First-principles data

Formula & System & Functional & Remark & ¹⁷O quadrupolar coupling constant C_Q [MHz] & Electric-field-gradient (EFG) asymmetry η \\
\hline
melt-quenched amorphous InGaZnO$_4$ (quench rate 270 K/ps) & O atom (bonded to 1 Ga and 2 Zn; 2.78 Å from the defect) at an O vacancy holding one H (charge -1; as H on metal; the missing O was bonded to 1 In, 1 Ga and 2 Zn; nearest metals Ga at 1.9 Å, In at 2.2 Å, Zn at 2.2 Å, Zn at 2.7 Å and Zn at 3.6 Å) & r²SCAN & such values missed their lab check; a learned potential made the glass; it may ionize in a larger cell; metals trap two of the electrons, and in HSE06 such forms are almost never as stable as charge +1 & 5.09 & 0.80 \\